Calculated properties

- Cd$_{2}$Zn$_{3}$S$_{3}$Se$_{2}$ (space group Cm): DFT-r2SCAN lattice constant a 6.935 Å, lattice parameter b 4.004 Å, lattice parameter c 16.77 Å